compound, space group, functional, mean atomic volume [Å3/atom]
HfTiGa₄Al₆, I4̄2m, r2SCAN+D3(BJ)-ATM, 17.0